Crystal & Symmetry & Case & Theory & Remark & Work function [eV] \\
\hline
Y3Pd2Zn & P-3m1 & (10-10) surface, 4.3 Å film & DFT (PBEsol) & - & 3.08 \\
SrIr2CuGa4 & R-3m, No. 166 & (11-20) surface plane, 10.6 Å thick & r2SCAN meta-GGA & - & 4.09 \\
Li3YAs2 & - & (10-10) film, about 11 Å thick (on the ordered crystal's own axes), with In for the outermost Li & r2SCAN meta-GGA & - & 4.83 \\
IrRh2In3 & - & thin film exposing the (010) face, film thickness ~13 Å, {110}-oriented with respect to the parent cubic axes & DFT (PBEsol) & - & 4.73 \\
CaYPt4Sn2 & P-6m2, No. 187 & (11-20) surface plane, 4.5 Å thick & r2SCAN meta-GGA & - & 3.73 \\
Ru2Co3Ni & P3m1, No. 156 & (11-20) surface plane, 6.5 Å thick & HSEsol & doubtful & 4.46 \\
Ag7Al3 & Pmm2, No. 25 & (110) surface plane, 9.4 Å thick & DFT-LDA & - & 4.65 \\
NiIn3 & P42/mnm, No. 136 & (100) surface plane, 16.9 Å thick & vdW-DF-cx & - & 4.05 \\
TiF & R-3m & sheet, 4 layers & rVV10 & - & 4.42 \\
TiTaPtAl3 & Amm2, No. 38 & (110) surface plane, 8.2 Å thick & r2SCAN meta-GGA & - & 4.22 \\
Cu3Si & Pm-3m & (111) surface, 8.3 Å film & HSE03 & - & 4.88 \\
Hf2Ti2Se5Te3 & Pm, No. 6 & free-standing 2D crystal, 2-layer slab & HSE06+D3(BJ) & - & 4.96 \\
Mg2AuAg & Fm-3m, No. 225 & (110) surface plane, 9.2 Å thick & HSE06 hybrid DFT & doubtful & 4.00 \\
titanium monoselenide (TiSe) & - & thin film exposing the (11-20) face, about 8 Å thick, with tellurium in place of the outermost selenium & BLYP & - & 3.80 \\
MnTa2S6 & C2/m, No. 12 & free-standing 2D crystal, 2-layer slab & HSEsol & doubtful: this k-mesh is coarse for a metal & 5.51 \\
NiAuSn2 & Pmmn & (100) surface, 3.8 Å film & DFT-LDA & - & 4.71 \\
NbMo2Se4Te2 & - & free-standing 2D crystal & r2SCAN+SOC & - & 5.26 \\
ZrNiAuAl & - & thin film exposing the (10-10) face, about 11 Å thick, with palladium in place of the outermost gold & rev-vdW-DF2 & - & 4.01 \\
Sc2CuGe2 & C2/m, No. 12 & (010) surface plane, 8.1 Å thick & vdW-DF3-opt1 & - & 4.14 \\
Mg3PtAu2 & P4/mmm & (101) surface, 6.0 Å film & r2SCAN meta-GGA & - & 3.84 \\
TaAu5 & C2/m, No. 12 & (100) surface plane, 6.0 Å thick & vdW-DF3-opt1 & - & 4.74 \\
RuPt4Pd & P4/mmm & (110) surface, 5.8 Å film & HSE06 hybrid DFT & - & 5.42 \\
AgCu2Al & P4mm & (110) surface, 4.3 Å film & DFT-LDA & - & 4.88 \\
CaRh2GaSi & P4/nmm, No. 129 & (100) surface plane, 6.2 Å thick & HISS & - & 4.27 \\